Computed values

| crystal | system | theory | mean bond length from Ru to the ligand's amine N [Å] | mean bond length from Ru to water [Å] | number of hydrogen bonds donated to the outer waters | number of hydrogen bonds accepted from the outer waters |
|---|---|---|---|---|---|---|
| dication [Ru(C2H8N2)(H2O)4]²⁺ in water | octahedral, singlet, ligand bound by 2 amine N; ligand, in any protonation state: ethylenediamine | B3LYP-D4/C-PCM with 12 explicit outer waters | 2.098 | 2.188 | 10 | 4 |